Nb₂W (I4/mmm, no. 139), (001) face, 9.7 Å thick; HSE03; calculated energy band gap 0.0 eV
palladium(II) selenide, (11-20)-cut slab, thickness ~11 Å, S replacing the outermost Se atoms; mBEEF; calculated energy band gap 0.0 eV
AgCl₃Mg (P-31m, no. 162); HSE06; calculated energy band gap 4.7 eV
cubic silver niobate; DD-r2SCANH+SOC; calculated energy band gap 2.9 eV; vs experimental value: AgNbO3 (phase not stated): band gap = 2.8 eV (approximate)
Sc3CoCu2 (Cmmm), (010) surface, 6.7 Å film; HSE12s; calculated energy band gap 0.0 eV
Sr4Zn2SbP3 (Cm); GGA-PBEsol; calculated energy band gap 0.5 eV
MnPd₆V₂ (C2/m, no. 12); PBEsol+DMFT; calculated energy band gap 0.0 eV
Ge₃Ta₄V (I4/mcm, no. 140); HSE06; calculated energy band gap 0.0 eV